Simulation summary

Calculations on As2Te2Se (R-3m) with r²SCAN+rVV10 yield a hole mass (in the ab plane) of 0.32 m_e and a hole mass (along c) of 0.33 m_e.

With r²SCAN, we obtain for Sc4GeAsSe2 (P2/m) a mean Bader charge (Sc) of 1.64 e, a mean Bader charge (Ge) of -1.90 e, a mean Bader charge (As) of -1.79 e and a mean Bader charge (Se) of -1.43 e.